{"formula": "C₁₈Br₂F₁₀N₂S₂", "sg": "P2₁/c", "case": "4 GPa", "xc": "HSE06+D3", "largest F–ligand distance in the first coordination shell [Å]": 1.333, "dilatation ΔV/V [%]": -17.44}
{"formula": "α-carbon tetrafluoride", "sg": "C2/c", "case": "1 GPa", "xc": "HSE06+D3", "largest F–ligand distance in the first coordination shell [Å]": 1.325, "dilatation ΔV/V [%]": -9.547}
{"formula": "MgVF6", "sg": "C2/m", "case": "+1% biaxial strain in the (100) plane", "xc": "r2SCAN", "largest F–ligand distance in the first coordination shell [Å]": 1.978, "εzz (z normal to the (100) plane) [%]": -0.209}
{"formula": "ZnAs2F12", "sg": "P-1", "case": "at 3 GPa", "xc": "r2SCAN+D3(BJ)", "largest F–ligand distance in the first coordination shell [Å]": 2.016, "dilatation ΔV/V [%]": -7.305}
{"formula": "RbSeO₂F", "sg": "P2₁/m", "case": "(001)-plane biaxial strain: +0.8%", "xc": "HSE06", "largest F–ligand distance in the first coordination shell [Å]": 1.863, "εzz (z normal to the (001) plane) [%]": -0.416}
{"formula": "K₂HfHF₅", "sg": "Amm2", "case": "8 GPa", "xc": "HSE06", "largest F–ligand distance in the first coordination shell [Å]": 2.502, "dilatation ΔV/V [%]": -10.52}
{"formula": "ZnGaF₅", "sg": "Immm", "case": "ε_[100] = +3%, uniaxial", "xc": "HSE06", "largest F–ligand distance in the first coordination shell [Å]": 1.912, "mean strain normal to the load axis [%]": -0.631}
{"formula": "Na2CuF4", "sg": "P21/c", "case": "-1.2% biaxial strain in the (010) plane", "xc": "r2SCAN", "largest F–ligand distance in the first coordination shell [Å]": 1.928}
{"formula": "C3F6", "sg": "P-1", "xc": "r2SCAN+D3(BJ)", "largest F–ligand distance in the first coordination shell [Å]": 1.349}
{"formula": "H3GaNF3", "sg": "Aem2", "xc": "r2SCAN", "largest F–ligand distance in the first coordination shell [Å]": 1.990}
{"formula": "Ag₃AlF₈", "sg": "C222", "case": "ε_[100] = +2%, uniaxial", "xc": "r2SCAN", "largest F–ligand distance in the first coordination shell [Å]": 2.111, "mean strain normal to the load axis [%]": -0.580}
{"formula": "AgC₆F₅ (pentafluorophenylsilver)", "sg": "Cmcm", "xc": "HSE06+D3", "largest F–ligand distance in the first coordination shell [Å]": 1.345}
{"formula": "CCl₂F₃I", "sg": "Cmce", "case": "ε_[001] = +2.4%, uniaxial", "xc": "r2SCAN+D3(BJ)", "largest F–ligand distance in the first coordination shell [Å]": 1.317, "mean strain normal to the load axis [%]": -0.601}
{"formula": "CBr₃F (tribromofluoromethane)", "sg": "Pnma", "case": "6 GPa", "xc": "r2SCAN+D3(BJ)", "largest F–ligand distance in the first coordination shell [Å]": 1.340, "dilatation ΔV/V [%]": -23.12}
{"formula": "ordered Sr₀.₅Ca₀.₅Ni₂F₆", "sg": "C2/m", "case": "(001)-plane biaxial strain: +1%", "xc": "HSE06", "largest F–ligand distance in the first coordination shell [Å]": 2.052, "εzz (z normal to the (001) plane) [%]": -1.067}
{"formula": "CuGeF₄", "sg": "C2/c", "case": "3 GPa", "xc": "r2SCAN", "largest F–ligand distance in the first coordination shell [Å]": 2.253, "dilatation ΔV/V [%]": -6.892}